Crystal; Space group; Case; Functional; Remark; Substitution energy [eV]
Y₃Ag₃Ga₈; C2/m; Ti dopant on an Y site (17-fold site), 1 in 6; SevenNet-0 (machine-learned potential); -; 1.49
Rb2Ag4S3; C2/m; Br substituting for S (site 3 of 3), 1 in 12; HSE06; doubtful: it includes the strain energy of another functional's geometry; 0.15
NpCo₂Si₂; I4/mmm; As dopant on a Si site, 1 in 10; r²SCAN; "not the ground state; doubtful: it includes the strain energy of another functional's geometry"; -0.41
Ti₃Nb₂Ge₃; P6₃/mcm; Ta dopant on a Ti site, 1 in 12; PET-OMat-S (machine-learned potential); -; 0.67
La₂CuSi₂; C2/m; Sn dopant on a Si site (3-fold site), 1 in 12; AM05; doubtful: it includes the strain energy of another functional's geometry; 0.53
Ti4Pt3NiGe4; Amm2; P substituting for Ge (next to 4 Pt), 1 in 8; r²SCAN; -; 0.39
Ti₅Se₄; I4/m; P dopant on a Se site, 1 in 12; HSE06; -; 0.27
ZrCu2Ga; Fm-3m; Si substituting for Ga, 1 in 8; HSE06; -; 0.59